| compound | space group | case | method | remark | result |
|---|---|---|---|---|---|
| wurtzite GaN | - | Sc–N complex (Sc_Ga–N_i), net spin 1 μB at charge +2 and 2 μB at charge +1 | DD-r²SCAN | such values missed their lab check | effective phonon frequency ħΩ for charge state +2 in the +2/+1 configuration coordinate diagram 42 meV; lattice relaxation energy in charge state +1, starting from the relaxed structure of charge state +2 1.64 eV; electron–phonon coupling strength (Huang–Rhys factor) in charge state +1, from the geometry of charge state +2 26; effective phonon frequency ħΩ for charge state +1 in the +2/+1 configuration coordinate diagram 61 meV |
| InGaZnO4 | P2/m | Ga–vacancy complex (GaZn–VIn), with its cations ordered, on the In site with 6 O neighbours at a mean 2.19 Å, net spin 1 μB at charge +1 and 2 μB at charge 0, in a metastable form at charge +1 | HSE06 hybrid DFT | may be a broken-symmetry spin state; one charge is never the lowest (negative U); the same atoms are lower as another defect; such values missed their lab check | effective phonon frequency ħΩ for charge state +1 in the +1/0 configuration coordinate diagram 26 meV; lattice relaxation energy in charge state 0, starting from the relaxed structure of charge state +1 1.20 eV; electron–phonon coupling strength (Huang–Rhys factor) in charge state 0, from the geometry of charge state +1 34; effective phonon frequency ħΩ for charge state 0 in the +1/0 configuration coordinate diagram 31 meV |
| HfZrO4 | Pc | Y on Zr's site next to a vacancy of O, on the O site with 1 Hf + 2 Zr neighbours at a mean 2.11 Å, net spin 1 μB at charge +2 and 0 μB at charge +1 | DD-r²SCAN | such values missed their lab check | effective phonon frequency ħΩ for charge state +2 in the +2/+1 configuration coordinate diagram 28 meV; lattice relaxation energy in charge state +1, starting from the relaxed structure of charge state +2 1.42 eV; electron–phonon coupling strength (Huang–Rhys factor) in charge state +1, from the geometry of charge state +2 40; effective phonon frequency ħΩ for charge state +1 in the +2/+1 configuration coordinate diagram 31 meV; free-to-bound emission linewidth at 0 K (electron capture in charge state +2) 0.58 eV |
| rhombohedral LaAlO3 | - | missing La atom (VLa), net spin 3 μB at charge 0 and 2 μB at charge -1 | HISS | the spin is unsure; such values missed their lab check | effective phonon frequency ħΩ for charge state 0 in the 0/-1 configuration coordinate diagram 29 meV; lattice relaxation energy in charge state -1, starting from the relaxed structure of charge state 0 1.53 eV; electron–phonon coupling strength (Huang–Rhys factor) in charge state -1, from the geometry of charge state 0 42; effective phonon frequency ħΩ for charge state -1 in the 0/-1 configuration coordinate diagram 32 meV; free-to-bound emission linewidth at 0 K (electron capture in charge state 0) 0.58 eV |
| quartz (SiO2) | P3_221 | F–Mg complex (FO–MgSi), net spin 0 μB at charge +1 and 1 μB at charge 0 | r2SCAN meta-GGA | it has rearranged away from the named sites; the spin is unsure; one vibration describes it poorly; one charge would lose its carrier to a band; such values missed their lab check | effective phonon frequency ħΩ for charge state +1 in the +1/0 configuration coordinate diagram 48 meV; electron–phonon coupling strength (Huang–Rhys factor) in charge state 0, from the geometry of charge state +1 180; effective phonon frequency ħΩ for charge state 0 in the +1/0 configuration coordinate diagram 29 meV; free-to-bound emission linewidth at 0 K (electron capture in charge state +1) 0.94 eV |
| baddeleyite-type HfO2 | - | Mg–H complex (Mg_Hf–H_i), net spin 1 μB at charge 0 and 0 μB at charge -1 | r2SCAN meta-GGA | one charge is never the lowest (negative U); such values missed their lab check | effective phonon frequency ħΩ for charge state 0 in the 0/-1 configuration coordinate diagram 22 meV; lattice relaxation energy in charge state -1, starting from the relaxed structure of charge state 0 1.26 eV; electron–phonon coupling strength (Huang–Rhys factor) in charge state -1, from the geometry of charge state 0 35; effective phonon frequency ħΩ for charge state -1 in the 0/-1 configuration coordinate diagram 31 meV; free-to-bound emission linewidth at 0 K (electron capture in charge state 0) 0.60 eV |
| anatase TiO2 | - | substitutional Ni impurity at the Ti site (NiTi), net spin 1 μB at charge +1 and 0 μB at charge 0 | DD-r²SCAN | the same atoms are lower as another defect; a lower electronic state was found; such values missed their lab check | effective phonon frequency ħΩ for charge state +1 in the +1/0 configuration coordinate diagram 34 meV; lattice relaxation energy in charge state 0, starting from the relaxed structure of charge state +1 1.38 eV; electron–phonon coupling strength (Huang–Rhys factor) in charge state 0, from the geometry of charge state +1 27; effective phonon frequency ħΩ for charge state 0 in the +1/0 configuration coordinate diagram 46 meV; free-to-bound emission linewidth at 0 K (electron capture in charge state +1) 0.57 eV |
| zinc-blende InP | F-43m | substitutional Ge impurity at the P site (GeP), net spin 1 μB at charge 0 and 0 μB at charge -1 | DD-r²SCAN | such values missed their lab check | effective phonon frequency ħΩ for charge state 0 in the 0/-1 configuration coordinate diagram 13 meV; lattice relaxation energy in charge state -1, starting from the relaxed structure of charge state 0 0.19 eV; electron–phonon coupling strength (Huang–Rhys factor) in charge state -1, from the geometry of charge state 0 10; effective phonon frequency ħΩ for charge state -1 in the 0/-1 configuration coordinate diagram 17 meV; free-to-bound emission linewidth at 0 K (electron capture in charge state 0) 0.16 eV |